Computed values

vdW-DF3-opt1 gives ordered TaNbGe0.5Si0.5 in P4mm, No. 99 (with the lattice vectors of Ta2Zr2GeSi) a mean density of states in a window of roughly ±0.2 eV centred on EF of 0.551 states/eV per atom.

GGA-PBEsol gives InCuSb in P3m1, No. 156 a mean density of states in a window of roughly ±0.2 eV centred on EF of 0.413 states/eV per atom, a Fermi-surface average of vF of 10.73 10⁵ m/s, a VRH shear modulus G of 14.67 GPa, an aggregate Young's modulus Y (VRH) of 40.56 GPa, a stiffness matrix element C11 of 85.03 GPa and a stiffness matrix element C12 of 44.31 GPa.

HSE12s predicts that NbHfTiC3 in Imm2, No. 44 has a mean density of states in a window of roughly ±0.2 eV centred on EF of 0.208 states/eV per atom.

r2SCAN+SOC gives Cu2AgAu3 in P4/mmm, No. 123 (with the lattice vectors of Pd3AgCu2) a mean density of states in a window of roughly ±0.2 eV centred on EF of 0.254 states/eV per atom.

HSE06 hybrid DFT gives Ir5Mo in Cmmm, No. 65 a mean density of states in a window of roughly ±0.2 eV centred on EF of 0.484 states/eV per atom, a VRH shear modulus G of 239.7 GPa, an aggregate Young's modulus Y (VRH) of 594.3 GPa, a ν_VRH of 0.240, a vL (polycrystal) of 5.819 km/s and a vt (polycrystal) of 3.405 km/s.

GGA-PBEsol gives CoAsS in Pmn21, No. 31 a mean density of states in a window of roughly ±0.2 eV centred on EF of 0.087 states/eV per atom.

DFT-LDA predicts that Ir2WTi3 in P4/mmm, No. 123 has a mean density of states in a window of roughly ±0.2 eV centred on EF of 0.716 states/eV per atom.

optB86b-vdW predicts that Ni6SiGa in P4/mmm, No. 123 has a mean density of states in a window of roughly ±0.2 eV centred on EF of 0.919 states/eV per atom, a spin polarization near the Fermi level of -30.93 % and a largest local spin magnetic moment μ_spin of 0.174 Bohr magnetons.

TM predicts that PtMoTi2 in Fm-3m, No. 225 (with the lattice vectors of Hf2MoPt) has a mean density of states in a window of roughly ±0.2 eV centred on EF of 0.460 states/eV per atom and a Fermi-surface average of vF of 2.922 10⁵ m/s.

r2SCAN+D3(BJ) predicts that MoTiS3Se in P3m1, No. 156 (+0.75% strain applied along the [11-20] axis) has a mean density of states in a window of roughly ±0.2 eV centred on EF of 0.357 states/eV per atom, a strain energy of 0.553 meV per atom and a σ (uniaxial, tension positive) of 1.201 GPa.

r2SCAN meta-GGA predicts that WMoCo2 in Cmmm has a mean density of states in a window of roughly ±0.2 eV centred on EF of 0.555 states/eV per atom, a direction-averaged Drude plasma frequency of 6.569 eV and a mean ρ0 × λ over crystal directions of 7.582 10⁻¹⁶ Ω m².

rev-vdW-DF2 predicts that InHBrI in R3m has a mean density of states in a window of roughly ±0.2 eV centred on EF of 0.552 states/eV per atom and a Fermi-surface average of vF of 3.662 10⁵ m/s.

AM05 predicts that Hf3MgN4 in Pm-3m, No. 221 has a mean density of states in a window of roughly ±0.2 eV centred on EF of 0.148 states/eV per atom.

r2SCAN meta-GGA predicts that CoCu7 in Fm-3m, No. 225 (remark: not the ground state) has a mean density of states in a window of roughly ±0.2 eV centred on EF of 0.334 states/eV per atom, a spin polarization near the Fermi level of -10.91 % and a largest local spin magnetic moment μ_spin of 1.879 Bohr magnetons.

DFT-LDA predicts that PdTi5 in Cmmm, No. 65 has a mean density of states in a window of roughly ±0.2 eV centred on EF of 1.376 states/eV per atom.

r2SCAN meta-GGA gives CoPd in P4/mmm a mean density of states in a window of roughly ±0.2 eV centred on EF of 0.789 states/eV per atom, a Fermi-surface average of vF of 4.250 10⁵ m/s, a spin polarization near the Fermi level of -65.32 % and a largest local spin magnetic moment μ_spin of 2.146 Bohr magnetons. Experimentally, CoPd (phase not stated) has an ordered moment of 2 μB (for Co, neutron diffraction).

r2SCAN+rVV10 predicts that V2Pt3Zn in P4/mmm has a mean density of states in a window of roughly ±0.2 eV centred on EF of 0.547 states/eV per atom.

r2SCAN meta-GGA gives V4SnB2Se in P-6m2 (on the lattice of V4SnC2Se) a mean density of states in a window of roughly ±0.2 eV centred on EF of 0.549 states/eV per atom.

rev-vdW-DF2 predicts that AlRu4Ti3 in R-3m, No. 166 has a mean density of states in a window of roughly ±0.2 eV centred on EF of 0.523 states/eV per atom.

GGA-PBEsol predicts that Sr2BaGa in P4mm has a mean density of states in a window of roughly ±0.2 eV centred on EF of 0.848 states/eV per atom, a Fermi-surface average of vF of 2.955 10⁵ m/s, a VRH shear modulus G of 11.55 GPa, an aggregate Young's modulus Y (VRH) of 28.29 GPa, a stiffness matrix element C11 of 36.09 GPa and a stiffness matrix element C12 of 8.28 GPa.

r2SCAN meta-GGA predicts that Ti3Pt2Al in P4/mmm has a mean density of states in a window of roughly ±0.2 eV centred on EF of 0.991 states/eV per atom.

r2SCAN+D3(BJ) gives Cu2MgPd3 in P-3m1, No. 164 a mean density of states in a window of roughly ±0.2 eV centred on EF of 0.368 states/eV per atom.

HSE06 hybrid DFT predicts that Ag5H4F in C2/m, No. 12 has a mean density of states in a window of roughly ±0.2 eV centred on EF of 0.079 states/eV per atom.

HSE12s predicts that LuRuSn in P4/nmm (on the lattice of LaRuSn) has a mean density of states in a window of roughly ±0.2 eV centred on EF of 0.608 states/eV per atom.

HISS predicts that SrRhGa in P4/nmm has a mean density of states in a window of roughly ±0.2 eV centred on EF of 0.133 states/eV per atom.

r2SCAN+rVV10 predicts that CoB in Cmcm has a mean density of states in a window of roughly ±0.2 eV centred on EF of 0.320 states/eV per atom and a Fermi-surface average of vF of 3.339 10⁵ m/s.

TM predicts that InCu2Ni in P4/mmm, No. 123 has a mean density of states in a window of roughly ±0.2 eV centred on EF of 0.478 states/eV per atom and a Fermi-surface average of vF of 5.980 10⁵ m/s.

mBEEF predicts that Cu3CdY2 in P4mm, No. 99 has a mean density of states in a window of roughly ±0.2 eV centred on EF of 0.277 states/eV per atom.

TPSS predicts that RuTa3 in P4/mmm, No. 123 has a mean density of states in a window of roughly ±0.2 eV centred on EF of 0.426 states/eV per atom and a Fermi-surface average of vF of 5.648 10⁵ m/s.

GGA-PBEsol gives ordered RhCd0.5Hg1.5 in Cmmm, No. 65 (-1.5% strain applied along the [010] axis) a mean density of states in a window of roughly ±0.2 eV centred on EF of 0.377 states/eV per atom, a strain energy of 1.185 meV per atom and a σ (uniaxial, tension positive) of -1.343 GPa.

r2SCAN meta-GGA gives Hf4C2AsTe in P-6m2, No. 187 a mean density of states in a window of roughly ±0.2 eV centred on EF of 0.282 states/eV per atom.

WC gives Pd2BaGe in R-3m, No. 166 a mean density of states in a window of roughly ±0.2 eV centred on EF of 0.606 states/eV per atom.